When Ca3PbS4 in P4/mmm (at 6 GPa) is calculated with PBEsol (remark: without LO-TO splitting), the maximum zone-center phonon frequency (no LO-TO splitting) is 296 cm⁻¹.